- reaction CNH* → NH* + C* on Al-terminated D023-ZrAl3(110): harmonic transition-state theory on RPBE//rev-vdW-DF2 decadic logarithm of the forward rate coefficient in s⁻¹ at 200 °C 8.6, decadic logarithm of the forward rate coefficient in s⁻¹ at 300 °C 9.5, decadic logarithm of the forward rate coefficient in s⁻¹ at 400 °C 10.0, log₁₀(k_−1/s⁻¹), reverse step, per site with θ = 1 for each reacting adsorbate, T = 300 °C 0.0
- reaction RhCp(CO)* → Rh(CO)* + (Cp)* on Rh(211): harmonic transition-state theory on RPBE//rev-vdW-DF2 (remark: an adsorbate's ring lies on the surface, and has nearly left its metal; the saddle has no imaginary mode on a rigid slab) decadic logarithm of the forward rate coefficient in s⁻¹ at 200 °C 8.4, decadic logarithm of the forward rate coefficient in s⁻¹ at 300 °C 9.2, decadic logarithm of the forward rate coefficient in s⁻¹ at 400 °C 9.7
- the reaction Cu(P(CH3)3)(Cp)* → Cu(cyclo[CCHCHCHCH])(P(CH3)3)* + H* on Al-terminated θ-CuAl2(001) precovered with 3.3 (Cp) per nm², 1.83 nm² cell: harmonic transition-state theory on r2SCAN+rVV10//rev-vdW-DF2 (remark: the same calculation in rev-vdW-DF2 missed its lab check on clean surfaces' barriers; the surface itself rearranges; the layer rearranges into a higher form than its reference, and a lower one may exist; the search may have missed a lower arrangement of the layer; may be too fast, as any rise to the separated fragments isn't counted) decadic logarithm of the forward rate coefficient in s⁻¹ at 200 °C 2.4, decadic logarithm of the forward rate coefficient in s⁻¹ at 300 °C 3.9, decadic logarithm of the forward rate coefficient in s⁻¹ at 400 °C 5.0
- reaction Ru(tmm)(CO)3* → Ru(tmm)(CO)2* + CO* on Al-terminated RuAl(100) precovered with 16.1 H per nm², 1.61 nm² cell, tmm: trimethylenemethane: harmonic transition-state theory on r2SCAN+rVV10//rev-vdW-DF2 (remark: the same calculation in rev-vdW-DF2 missed its lab check on clean surfaces' barriers; may be too fast, as any rise to the separated fragments isn't counted) decadic logarithm of the forward rate coefficient in s⁻¹ at 200 °C 4.1, decadic logarithm of the forward rate coefficient in s⁻¹ at 300 °C 5.5, decadic logarithm of the forward rate coefficient in s⁻¹ at 400 °C 6.5, log10 of the reactive sticking coefficient at 300 °C, neglecting site blocking by the layer 0.0